{"compound": "the reaction Ru(CH2CHCHCH2)(PhEt)* → Ru(CH2CHCHCH)(PhEt)* + H* on Ru(0001) precovered with 0.6 PhEt per nm²", "system": "1.59 nm² cell, PhEt: ethylbenzene", "method": "r2SCAN+rVV10//rev-vdW-DF2", "remark": "the same calculation in rev-vdW-DF2 missed its lab check on clean surfaces' barriers; a bond is so stretched that an adsorbate may be little more than its pieces", "Ea from the adsorbed reactant [eV]": 0.15}
{"compound": "elementary step Rh(CH2CHCH2)* + * → Rh(CH2CHCH)* + H* on Rh(100)", "method": "RPBE//rev-vdW-DF2", "Ea from the adsorbed reactant [eV]": 0.38}